Simulation summary

* otherwise H-covered Si(110), reaction SiH2Cl2(g) → SiHCl2* + H* (dissociative adsorption) at two bonded surface atoms (bare Si and bare Si), 1.25 nm² cell: transition-state theory on r2SCAN+rVV10 (remark: this method missed its lab check on barriers) log10 of the rate constant of crossing the barrier in s⁻¹ (from the adsorbed state, 800 °C) 10.4, log10 of the rate constant of crossing the barrier in s⁻¹ (from the adsorbed state, 1000 °C) 10.6
* OH/H-terminated Si0.5Ge0.5(100) (OH on Si and H on Ge in each dimer, alternating sides of the row), etch step (*Ge)(*GeH)(*Si)Si(OH) + HF(g) + HF(g) → (*Ge)(*GeH)SiF(OH) + *SiH + HF(g) (HF breaking the Si-Si back bond, with a second HF as the proton's relay), at the Si that starts bonded to O at 1.66, Si at 2.36, Ge at 2.40 and Ge at 2.47 Å, whose 2.36 Å bond breaks, 1.22 nm² cell: transition-state theory on RPBE//r2SCAN+rVV10 (remark: r2SCAN+rVV10 missed its lab check on barriers; one random arrangement of the alloy) log10 of the rate constant of crossing the barrier in s⁻¹ (from the adsorbed state, 25 °C) -12.0, log10 of the rate constant of crossing the barrier in s⁻¹ (from the adsorbed state, 250 °C) -1.4, log10 of the rate constant of crossing the barrier in s⁻¹ (from the adsorbed state, 600 °C) 4.3
* α-cristobalite SiO2(101) with 4.9 single silanols per nm², reaction O-H* + BMe3 → O-BMe2* + CH4 (first ligand exchange), 1.63 nm² cell: transition-state theory on rev-vdW-DF2//r2SCAN+rVV10 (remark: r2SCAN+rVV10 missed its lab check on barriers) log10 of the rate constant of crossing the barrier in s⁻¹ (from the adsorbed state, 300 °C) 4.2, log10 of the rate constant of crossing the barrier in s⁻¹ (from the adsorbed state, 400 °C) 5.2